Simulation summary

formula & space group & case & observed & theory & remark & formation energy [eV] \\
\hline
cubic CSi$_{7}$ & P$\bar{4}$3m, cubic & neutral C$_\text{Si}$ (next to 1 C), supercell size: 32 atoms, chemical potential limit: Si-rich & - & DFT (r2SCAN) & doubtful: it includes the strain energy of another functional's geometry & 0.86 \\
triclinic ordered Mo$_{0.5}$W$_{0.5}$Te$_{2}$ & P$\bar{1}$, triclinic & neutral V$_\text{Te}$ (site 3 of 4), 24-atom supercell, referenced to the pure elements & - & PET-OMat-S (machine-learned potential) & doubtful: it includes the strain energy of another functional's geometry & 2.98 \\
W2ReO9 & Cmmm & neutral O vacancy (site 2 of 4), 24-atom cell, from the pure elements & - & DFT (PBEsol) & - & 4.41 \\
orthorhombic Cd$_{2}$MgO$_{2}$S$_{2}$Zn & Amm2, orthorhombic & neutral Zn$_\text{i}$, 32-atom supercell, referenced to the pure elements & - & DFT (r2SCAN) & - & 2.25 \\
TiTaAl6 & P4/mmm & neutral Ta vacancy, 32-atom cell, from the pure elements & - & TPSS & doubtful: it includes the strain energy of another functional's geometry & 1.90 \\
trigonal AlGa$_{2}$PSb$_{2}$ & P3m1, trigonal & neutral V$_\text{Al}$, 24-atom supercell, referenced to the pure elements & - & DFT (PBE) & - & 2.40 \\
triclinic Cd$_{4}$Hg$_{2}$S$_{5}$Te & P1, triclinic & neutral V$_\text{Cd}$ (site 1 of 4), 24-atom supercell, referenced to the pure elements & - & DFT (PBE) & - & 3.37 \\
CrB-type zirconium monosilicide & - & neutral V$_\text{Zr}$, supercell size: 28 atoms, chemical potential limit: Zr-rich & - & PET-MAD-S 1.6 (machine-learned potential) & - & 3.80 \\
monoclinic ordered CdAs$_{0.5}$P$_{1.5}$ & C2, monoclinic & neutral Cd$_\text{i}$, 24-atom supercell, referenced to the pure elements & - & DFT (r2SCAN) & - & 1.55 \\
trigonal CHfN$_{2}$Zr$_{2}$ & P3m1, trigonal & neutral V$_\text{Zr}$ (next to 6 N), 24-atom supercell, referenced to the pure elements & - & rev-vdW-DF2 & doubtful: it includes the strain energy of another functional's geometry & 3.74 \\
trigonal LaO$_{6}$Y$_{3}$ & P3m1, trigonal & neutral La$_\text{Y}$ (site 3 of 3), 30-atom supercell, referenced to the pure elements & - & MACE-MPA-0 (machine-learned potential) & - & 0.20 \\
trigonal ordered Cd$_{0.5}$Hg$_{0.5}$Se & P3m1, trigonal & neutral V$_\text{Se}$ (next to 1 Cd and 3 Hg), 36-atom supercell, referenced to the pure elements & - & PET-OMAD-S+D3(BJ) (machine-learned potential) & - & 1.62 \\
cubic rubidium cadmium trifluoride & Pm$\bar{3}$m, cubic & neutral V$_\text{Cd}$, 40-atom supercell, referenced to the pure elements & - & DFT (r2SCAN) & - & 7.82 \\
hexagonal C$_{6}$Y & P6$_{3}$/mmc, hexagonal & neutral C$_\text{i}$, supercell size: 42 atoms, chemical potential limit: C-rich & - & DFT (r2SCAN) & doubtful: it includes the strain energy of another functional's geometry & 2.42 \\
BiSb3Se2Te4 & Cm & neutral Te interstitial, 30-atom cell, from the pure elements & - & PBE+D3(BJ) & - & 2.02 \\
trigonal Cd$_{3}$S$_{2}$Te & P3m1, trigonal & neutral V$_\text{Te}$, biaxial ε$_{∥}$ = -3%, (0001) plane in the ordered lattice's basis, cell size 24 atoms, μ$_{i}$ at pure-element values & - & DFT (PBE) & doubtful: it includes the strain energy of another functional's geometry & 0.09 \\
face-centered cubic tin & - & neutral V$_\text{Sn}$, 27-atom supercell, referenced to the pure elements & Sn (β, I41/amd): vacancy formation energy 0.51 eV & DFT (PBE) & doubtful & 0.24 \\
tetragonal FeNi$_{3}$Pt$_{4}$ & P$\bar{4}$m2, tetragonal & neutral Fe$_\text{Ni}$ (next to 4 Ni and 8 Pt), 32-atom supercell, referenced to the pure elements & - & AM05 & doubtful: it includes the strain energy of another functional's geometry & -0.25 \\
monoclinic MoSe$_{2}$Te$_{2}$Zr & Pm, monoclinic & neutral Se$_\text{Te}$ (3-fold site), 24-atom supercell, referenced to the pure elements & - & PET-MAD-S 1.6 (machine-learned potential) & doubtful: it includes the strain energy of another functional's geometry & -0.63 \\
tetragonal ordered Cu$_{2}$Sb$_{0.5}$As$_{0.5}$ & P4mm, tetragonal & neutral V$_\text{Sb}$, 24-atom supercell, referenced to the pure elements & - & AM05 & doubtful: it includes the strain energy of another functional's geometry & 1.78 \\
RbKBa6 & P-6m2 & neutral Rb-on-Ba antisite (site 1 of 2), 24-atom cell, from the pure elements & - & DFT (r2SCAN) & - & 0.19 \\
hexagonal molybdenum mononitride (MoN) & P6$_{3}$/mmc, hexagonal & neutral V$_\text{Mo}$ (site 1 of 2), supercell size: 32 atoms, chemical potential limit: N-rich & - & LAK & doubtful: it includes the strain energy of another functional's geometry & -0.23 \\
gallium(II) telluride (GaTe) & - & neutral Ga$_\text{Te}$ in a sheet, supercell size: 36 atoms, chemical potential limit: Te-rich & - & DFT (PBE) & doubtful: it includes the strain energy of another functional's geometry & 2.82 \\
trigonal AlAs$_{2}$B$_{2}$P & P3m1, trigonal & neutral V$_\text{Al}$ (site 2 of 2), 48-atom supercell, referenced to the pure elements & - & DFT (PBEsol) & - & -0.59 \\